Simulation summary

Task: estimate the r2SCAN+rVV10 result for Hg3BeTe4 (space group I-42m).
Answer: bulk modulus 47 GPa